Compound & Space group & System & Functional & Remark & Result \\
\hline
Mg1 Sn2 Y1 & P4/mmm, No. 123 & +1.5% shear strain between [001] and [110] & optB88-vdW & - & electronic DOS in a window of about ±0.2 eV centered on the Fermi energy 0.467 states/eV per atom; average vF 7.266 10⁵ m/s; strain energy 0.356 meV/atom; shear stress 0.285 GPa \\
ordered W0.5Mo0.5O2 & Cmmm, No. 65 & - & DFT (LDA) & - & electronic DOS in a window of about ±0.2 eV centered on the Fermi energy 0.296 states/eV per atom \\
Ta4 Ti1 & R-3m, No. 166 & -1.2% biaxial strain in the (0001) plane & r2SCAN+SOC & - & electronic DOS in a window of about ±0.2 eV centered on the Fermi energy 1.486 states/eV per atom; strain energy 4.453 meV/atom; average in-plane stress (tensile positive) -3.375 GPa \\
Cu2 V1 W1 & Cmmm, No. 65 & - & DFT-r2SCAN & - & electronic DOS in a window of about ±0.2 eV centered on the Fermi energy 1.068 states/eV per atom; average vF 3.216 10⁵ m/s; free-carrier plasma energy averaged over all directions 5.973 eV; direction-averaged ρλ 6.037 10⁻¹⁶ Ω m² \\
In1 Zr3 & Pm-3n, No. 223 & - & DFT-PBEsol & - & electronic DOS in a window of about ±0.2 eV centered on the Fermi energy 1.127 states/eV per atom; GH 53.91 GPa; polycrystalline Young's modulus (Hill) 138.3 GPa; single-crystal elastic constant C11 203.6 GPa; single-crystal elastic constant C12 57.64 GPa; single-crystal elastic constant C44 43.93 GPa \\
HfAg2 & P4/nmm & - & TM & doubtful & electronic DOS in a window of about ±0.2 eV centered on the Fermi energy 0.352 states/eV per atom \\
Ca1 Pd1 Sn1 & P4/nmm, No. 129 & on the lattice of CaNiSn & DFT (LDA) & - & electronic DOS in a window of about ±0.2 eV centered on the Fermi energy 0.588 states/eV per atom \\
Sc2 Sn1 Te1 & R3m, No. 160 & - & HISS & - & electronic DOS in a window of about ±0.2 eV centered on the Fermi energy 0.119 states/eV per atom \\
C1 Si5 & Imm2, No. 44 & - & DFT-PBEsol & - & electronic DOS in a window of about ±0.2 eV centered on the Fermi energy 0.081 states/eV per atom \\
BaMgCu2Si2 & P-3m1 & - & HISS & - & electronic DOS in a window of about ±0.2 eV centered on the Fermi energy 0.372 states/eV per atom \\
Mo5 Sc1 & Cmmm, No. 65 & - & DFT-r2SCAN & - & electronic DOS in a window of about ±0.2 eV centered on the Fermi energy 0.543 states/eV per atom \\
ordered Hf1.5Zr0.5N & Amm2, No. 38 & - & mBEEF & - & electronic DOS in a window of about ±0.2 eV centered on the Fermi energy 0.406 states/eV per atom \\
Si2 Sr1 & P4/nmm, No. 129 & - & DFT-PBEsol & - & electronic DOS in a window of about ±0.2 eV centered on the Fermi energy 0.602 states/eV per atom; free-carrier plasma energy averaged over all directions 5.130 eV; bare in-plane plasma frequency ωp,ab 5.886 eV; ħω_p,c 3.109 eV; direction-averaged ρλ 12.78 10⁻¹⁶ Ω m²; resistivity–mean free path product in the basal plane 10.65 10⁻¹⁶ Ω m² \\
Cu3 Mg2 Sb1 & R-3m, No. 166 & - & DFT-HSE06 & - & electronic DOS in a window of about ±0.2 eV centered on the Fermi energy 0.248 states/eV per atom \\
Y3TiN4 & Cmmm & on the lattice of Y3ZrN4 & WC & - & electronic DOS in a window of about ±0.2 eV centered on the Fermi energy 0.211 states/eV per atom \\
rocksalt GaTe & Fm-3m, No. 225 & - & v2-sregTM & - & electronic DOS in a window of about ±0.2 eV centered on the Fermi energy 0.416 states/eV per atom; average vF 10.87 10⁵ m/s \\